- Sr2SBr2 (P-3m1): r²SCAN+rVV10 shifted to the HSE06 gap onset of direct absorption at 1 per μm 5.00 eV, calculated onset above band gap 0.45 eV, onset of direct absorption at 10 per μm 5.14 eV, direct absorption at 589 nm 0.00 per μm, efficiency of an ideal solar cell 0.5 μm thick by direct absorption 0.0 %
- C14H18CoN12O8 (P-1): r²SCAN+rVV10 shifted to the HSE06 gap onset of direct absorption at 1 per μm 3.25 eV, calculated onset above band gap 0.03 eV, onset of direct absorption at 10 per μm 3.30 eV, direct absorption at 589 nm 0.00 per μm, efficiency of an ideal solar cell 0.5 μm thick by direct absorption 2.4 %
- Pb(XeF2)3(PF6)2 (C2/m): r²SCAN+rVV10 shifted to the HSE06 gap onset of direct absorption at 1 per μm 4.41 eV, calculated onset above band gap 0.01 eV, onset of direct absorption at 10 per μm 4.63 eV, direct absorption at 589 nm 0.00 per μm, efficiency of an ideal solar cell 0.5 μm thick by direct absorption 0.0 %
- RbK2AsO4 (I-42m): r²SCAN shifted to the HSE06 gap onset of direct absorption at 1 per μm 5.88 eV, calculated onset above band gap 0.72 eV, onset of direct absorption at 10 per μm 6.39 eV, direct absorption at 589 nm 0.00 per μm, efficiency of an ideal solar cell 0.5 μm thick by direct absorption 0.0 %
- RbCdClF$_2$ (P4mm, #99): r²SCAN shifted to the HSE06 gap onset of direct absorption at 1 per μm 5.09 eV, calculated onset above band gap 0.08 eV, onset of direct absorption at 10 per μm 6.32 eV, direct absorption at 589 nm 0.00 per μm, efficiency of an ideal solar cell 0.5 μm thick by direct absorption 0.0 %
- LiMnVO$_4$ (Cmcm, #63): r²SCAN+U shifted to the HSE06 gap onset of direct absorption at 1 per μm 3.63 eV, calculated onset above band gap 0.09 eV, onset of direct absorption at 10 per μm 3.69 eV, direct absorption at 589 nm 0.00 per μm, efficiency of an ideal solar cell 0.5 μm thick by direct absorption 0.8 %
- K$_2$ThW$_3$O$_{12}$ (R$\bar{3}$m, #166): r²SCAN shifted to the HSE06 gap+SOC onset of direct absorption at 1 per μm 3.95 eV, calculated onset above band gap 0.59 eV, onset of direct absorption at 10 per μm 4.43 eV, direct absorption at 589 nm 0.00 per μm, efficiency of an ideal solar cell 0.5 μm thick by direct absorption 0.2 %
- Mg$_2$VSbO$_6$ (R3, #146): r²SCAN shifted to the HSE06 gap onset of direct absorption at 1 per μm 3.28 eV, calculated onset above band gap 0.07 eV, onset of direct absorption at 10 per μm 4.78 eV, direct absorption at 589 nm 0.00 per μm, efficiency of an ideal solar cell 0.5 μm thick by direct absorption 1.6 %